DFT results

- Ru(0001) with no preadsorbed species, gain peak (mostly the C-H stretch of CH3 bonded to N; the 2nd highest in wavenumber of 4 such) in the infrared difference spectrum (after less before, reacting groups only, field normal to the surface, 20 cm-1 line width) of the step Hf(NMe2)4 → Hf(NMe2)3* + NMe2*, slab model with a cell area of 1.0 nm²: r2SCAN+rVV10 (remark: such values missed their lab check in r2SCAN+rVV10; the product may have lower forms) harmonic wavenumber 2958 cm^-1
- bare (0001)-oriented cobalt surface, surface Co atom (bonded to H and 9 Co; level with the adsorbate-free surface's top heavy atom; one of 2 alike) beside reacted PhSH (split into C6H5S (on Co) and H (on Co)), 1.19 nm⁻² coverage: r2SCAN ΔSCF on r2SCAN+rVV10 geometries (remark: its lab check passed, but had no case like this; its calibration, in a metal, may not carry over; other products may be lower; about the mean of a spin-split line) Co 2p3/2 binding energy (referenced to the Fermi level, calibrated to one measured line) 778.38 eV
- the gas-phase dissociative ionization e⁻ + BH2(AsH3) → BH(AsH3) + H⁺ + 2 e⁻: CCSD(T)//ωB97X-D3(BJ) (remark: not checked against measurements; a ground state's spin is unsure; a species has a lower, rearranged form; the neutral has a lower form) E_th (thermochemical, 0 K) 17.85 eV
- a shorted capacitor of tetragonal (P4mm) PbTiO3 (001) between Pt(001) electrodes, 21 cation planes thick, ending in TiO2, fcc Pt strained to fit the film, abrupt single-domain model: r2SCAN+rVV10 (remark: the same calculation in HSE06 missed its lab check) electron injection barrier at the electrode from which the polarization points away 0.89 eV, Schottky barrier for electrons Φ_Bn (P toward the contact) 0.43 eV, hole barrier Φ_h at the interface with negative bound polarization charge 1.14 eV, Φ_p (P pointing toward the interface) 1.61 eV
- a-HfO2/a-In3GaZn2O8 stack, Zn atom (bonded to 4 O at 1.96 to 2.02 Å; 2.2 Å from the defect's centre; 1.5 Å into the amorphous In3GaZn2O8 from the interface) at an O vacancy (charge +2; 1.6 Å into the amorphous In3GaZn2O8 from the interface) in a stack: r2SCAN ΔSCF on HSE06 geometries (remark: atoms' shifts narrowly missed their lab check; one small model of the interface; includes a wider rearrangement of the stack) E_B − ⟨E_B⟩ for Zn 2p (average taken inside the amorphous In3GaZn2O8 without the defect) 0.78 eV
- gas-phase reaction GaCpCl2 → GaCl2 + Cp: a collision-limit estimate on r2SCAN-D4//PBE0-D3(BJ) (remark: not checked against measurements) upper bound on log10(k∞/s⁻¹) at 200 °C -7.4, upper bound on log10(k∞/s⁻¹) at 300 °C -2.6, upper bound on log10(k∞/s⁻¹) at 400 °C 0.7
- 4H-SiC, silicon-site vanadium, at the k site of Si, total magnetic moment 0 μ_B for q = +1 and 1 μ_B for q = 0: DD-r2SCAN ε(+/0) − E_v 1.20 eV, E_c − ε(+/0) 2.30 eV
- one Sb atom on free-standing graphene with a divacancy whose 4 rim atoms each carry one H: HSE06+rVV10 on r2SCAN+rVV10 geometries (remark: the same calculation in r2SCAN+rVV10 missed its lab check) binding energy at the most stable site, relative to the free atom (positive = bound) 0.21 eV, relative energy of the permeation transition state (reference: isolated atom) 2.43 eV, lowest-energy-site energy with respect to an adatom on the pristine monolayer -0.02 eV, transition-state energy for passing through the sheet, relative to an adatom on the pristine sheet 2.62 eV
- WSe2 (3 layers, stacking AbA/CaC/AbA), sites labeled bottom to top, uppercase for anions, carriers induced equally by top and bottom gates, Fermi-Dirac occupations at 300 K, frozen geometry, potential in the vacuum above minus that below, each extrapolated to midway between the highest and lowest atoms: r2SCAN+rVV10 (remark: this method missed its lab check) electrostatic potential step at p = 3×10¹³ cm⁻² 0.0 mV, electrostatic potential step at p = 1×10¹³ cm⁻² 0.0 mV, electrostatic potential step at p = 0.3×10¹³ cm⁻² 0.0 mV, potential step ΔV at zero doping 0.0 mV, electrostatic potential step at n_e = 0.3×10¹³ cm⁻² 0.0 mV, electrostatic potential step at n_e = 1×10¹³ cm⁻² 0.0 mV
- amorphous In-Ga-Zn oxide (In:Ga:Zn = 2:1:2), O atom (bonded to 3 In and 1 Zn at 2.02 to 2.24 Å), defect-free, quenched sample 2: LAK on r2SCAN geometries (remark: such values missed their lab check; a learned potential made the glass) ¹⁷O quadrupolar coupling constant C_Q -2.14 MHz
- diamond cubic Si [Fd-3m], Rh on Si's site, net spin 0 μB at charge +1 and 1 μB at charge 0: r2SCAN (remark: such values missed their lab check) Franck–Condon shift d_FC in charge state +1, from the geometry of charge state 0 0.14 eV, Huang–Rhys factor in charge state +1, starting from the geometry of charge state 0 8.6, effective phonon energy ħΩ in charge state +1, along the +1/0 configuration coordinate 17 meV, Franck–Condon shift d_FC in charge state 0, from the geometry of charge state +1 0.08 eV, Huang–Rhys factor in charge state 0, starting from the geometry of charge state +1 5.0, effective phonon energy ħΩ in charge state 0, along the +1/0 configuration coordinate 16 meV
- β-Si3N4 [P63/m], silicon-site niobium, lowest-energy configuration for each charge state: HSE06 (remark: the supercell may bias an open shell's anisotropy; not checked against measurements) slope of the defect formation energy versus biaxial strain in the (001) plane (tensile positive) for charge state 0 -190 meV/%, strain derivative of the defect formation energy for uniaxial stress along [100] (tensile strain positive), charge state 0, minimum over defect orientations -106 meV/%, dE_f/dε for uniaxial stress ∥ [100] (ε > 0 in tension, q = 0, max. over orientations) -9 meV/%